Computed values

Within LDA, ordered CsO4I0.5Br0.5 [I-4m2] (remark: doubtful: the cell and its end members may not have kept one structure) is found to have a CsO4Br–CsO4I mixing energy (I41/amd endmembers as reference) of 4.163 meV atom⁻¹.